Simulation summary

amorphous Ga-Zn mixed oxide with a molar Ga-to-Zn ratio of 1:5, Zn atom (bonded to 4 O; 2.33 Å from the defect) at interstitial H (charge -1; as a hydroxyl; nearest metals Zn at 2.3 Å, Zn at 2.4 Å, Zn at 2.5 Å, Ga at 2.5 Å and Zn at 2.7 Å)
functional: HSE06 on r2SCAN geometries
remark: such values missed their lab check; a learned potential made the glass; metals trap two of the electrons, and in HSE06 such forms are almost never as stable as charge +1; includes a lasting rearrangement of the glass
⁶⁷Zn quadrupole coupling C_Q (eQV_zz/h): 15.8 MHz

4H-silicon carbide (#186), complex of a C antisite on the Si site and a C antisite on the Si site, 4H polytype, charge +1, spin 1/2, on the quasi-cubic site of Si and the quasi-cubic site of Si, about C1 symmetry, nucleus: C with 3 C at 1.52 to 1.53 Å, part of the defect, 2.73 Å from the atom with the most spin
functional: r2SCAN on HSE06 geometries
remark: in a test radical the isotropic part was over 25% off the all-electron value
¹³C isotropic hyperfine parameter a_iso: 4.00 MHz
b(¹³C) (where A∥ = a + 2b): -3.07 MHz

aqueous [TiO(C2H3O2)2(OH)2]²⁻, octahedral, singlet, ligand bound by 3 carboxyl O; ligand, in any protonation state: acetate
functional: B3LYP-D4/C-PCM with 12 explicit outer waters
mean titanium–carboxyl oxygen bond length: 2.237 angstrom
⟨r(Ti–O_oxo)⟩: 1.696 angstrom
average Ti–O(hydroxide) bond length: 1.901 angstrom
no. of H-bonds donated to outer H₂O: 1
no. of H-bonds accepted from outer H₂O: 8

monoclinic HfO2 (P21/c), C on O's site next to Y on Hf's site, charge 0, spin 1/2, on the O site with 3 Hf at a mean 2.08 Å, about C1 symmetry, nucleus: Hf with 7 O at 2.05 to 2.22 Å, 3.09 Å from the atom with the most spin
functional: HSE06
remark: the isotropic part lacks core polarization
hafnium-177 hyperfine interaction tensor eigenvalue closest to zero: 11.1 MHz
¹⁷⁷Hf principal hyperfine coupling constant (middle by magnitude): 11.4 MHz
largest-magnitude principal value of the ¹⁷⁷Hf hyperfine tensor: 13.7 MHz

gas-phase reaction NiCl2(NCMe) → NiCl2 + MeCN, NCMe: acetonitrile
functional: a collision-limit estimate on CCSD(T)//PBE0-D3(BJ)
remark: not checked against measurements; the program warned about an electronic state
log10 of an upper bound on the high-pressure rate constant in s⁻¹ at 200 °C: 5.9
log10 of an upper bound on the high-pressure rate constant in s⁻¹ at 300 °C: 7.6
log10 of an upper bound on the high-pressure rate constant in s⁻¹ at 400 °C: 8.9

N2 adsorbed on Ir(111) precovered with 1.9 (Cp) per nm², 1.61 nm² cell
functional: rev-vdW-DF2
remark: this method missed its lab check on clean surfaces; the layer has a lower arrangement that the search missed
energy of adsorption (negative = exothermic): -0.61 eV

bond scission Si3H8* → SiH3SiHSiH3* + H* on Ru/Si-terminated CsCl-structure RuSi(110) bearing 2.1 coadsorbed trimethylenemethane per nm², 0.97 nm² cell, tmm: trimethylenemethane
functional: harmonic transition-state theory on optB88-vdW//rev-vdW-DF2
remark: the same calculation in rev-vdW-DF2 missed its lab check on clean surfaces' barriers; the barrier may be far too high, as the path may not begin at the reactant's lowest pose
log₁₀ of the reaction probability per gas-surface collision at 300 °C, without blocking by the layer: 0.0

amorphous In-Ga oxide (In:Ga = 3:1), In atom (bonded to 5 O; 3.80 Å from the defect) at an O vacancy holding one H (charge +1; as H on metal; the missing O was bonded to 4 In; nearest metals In at 2.2 Å, In at 2.3 Å, In at 2.3 Å, In at 2.4 Å and In at 3.6 Å)
functional: r2SCAN
remark: such values missed their lab check, which had only other elements; a learned potential made the glass
¹¹⁵In nuclear quadrupole coupling constant (C_Q): -283 MHz
quadrupolar asymmetry parameter η_Q: 0.41